With ωB97M-V//ωB97X-D3(BJ), we obtain for gaseous MgCl(NEt2) (name: chloro(diethylamido)magnesium) a weight of N-centered 2p orbitals in the vertical-ionization hole orbital of 76 %, a weight of H-centered 1s orbitals in the vertical-ionization hole orbital of 18 % and a root-mean-square (RMS) radius of the orbital from which the electron is removed in vertical ionization of 1.5 Å.